When near-interface oxygen vacancy in a-La₂O₃/a-SiO₂ (within a-SiO₂, 3.3 Å beyond interface 2, first shell of 2 Si) is calculated with DFT (r2SCAN) (remark: one site in one model; a metastable level in HSE06; a nearby site is lower; a lower state of another sort isn't counted; the same calculation in HSE06 missed its lab check), the transition level above valence band of amorphous La2O3 (+2/+1) is 0.83 eV.
When V_O with added H near the a-La₂O₃/a-HfO₂ interface (0.5 angstroms inside the HfO₂ (amorphous) from interface 1) is calculated with HISS (remark: one site in one model; a metastable level in HSE06; the passivant doesn't stay bonded at the defect; includes a wider rearrangement of the stack; the same calculation in HSE06 missed its lab check), the transition level above valence band of amorphous La2O3 (+3/+2) is 4.29 eV and the transition level above valence band of amorphous La2O3 (+2/+1) is 2.00 eV.